Computed values

- B3Ru2 (P6_3/mmc, No. 194), phosphorus-for-boron substitution (6-fold site), 1 out of 24: MACE-MPA-0 (machine-learned potential) substitutional energy 0.17 eV